{"compound": "LiSH", "space_group": "P4/nmm", "method": "HSE06", "HSE06 mean in-plane hole mass [m0]": 1.60}